formula & space group & system & method & result & measured \\
\hline
Zr3MoN4 & Cmmm & - & GGA-PBE & density of states within about 0.2 eV of the Fermi level 0.314 states/eV per atom & - \\
monoclinic Mo2O3S3 & #12 & pressurized to 5 GPa & GGA-PBEsol & density of states within about 0.2 eV of the Fermi level 0.323 states/eV per atom & - \\
MnFePdNi5 & Amm2 & +3% biaxial strain in the (001) plane & GGA-PBE & density of states within about 0.2 eV of the Fermi level 0.736 states/eV per atom; spin polarisation near the Fermi level -48.30 %; largest spin moment on one atom 3.497 μB; energy relative to the unstrained cell 13.72 meV/atom; mean in-plane stress, positive in tension 5.698 GPa & - \\
Pt2OTe & - & ultrathin sheet & PBE+SOC & density of states within about 0.2 eV of the Fermi level 0.854 states/eV per atom & - \\
orthorhombic ordered ZrSi0.5Ge0.5 & #31 & under biaxial strain of -1% in the (001) plane & GGA-PBEsol & density of states within about 0.2 eV of the Fermi level 0.253 states/eV per atom; energy relative to the unstrained cell 3.500 meV/atom; mean in-plane stress, positive in tension -3.187 GPa & - \\
hexagonal MnTe & #194 & pressurized to 3 GPa & DFT-LDA & density of states within about 0.2 eV of the Fermi level 1.176 states/eV per atom; mean Fermi velocity 2.458 10⁵ m/s; spin polarisation near the Fermi level -22.60 %; largest spin moment on one atom 1.494 μB & MnTe (NiAs type, P63/mmc) at ambient pressure: ordered moment = 5 μB (for Mn) \\
trigonal ZrTe2 & #164 & under biaxial strain of +2% in the (0001) plane & rev-vdW-DF2 & density of states within about 0.2 eV of the Fermi level 0.302 states/eV per atom; mean Fermi velocity 4.673 10⁵ m/s & - \\
rhombohedral Be2Ir4GaAl & #166 & +1.6% biaxial strain in (0001), no Poisson relaxation & GGA-PBEsol & density of states within about 0.2 eV of the Fermi level 0.278 states/eV per atom; energy relative to the unstrained cell 10.88 meV/atom; mean in-plane stress, positive in tension 8.754 GPa & - \\